tetragonal ordered MgSe₀.₅Te₀.₅ (I4̄2d, no. 122), under an applied pressure of 4.5 GPa by r²SCAN => volume per atom 27 Å3/atom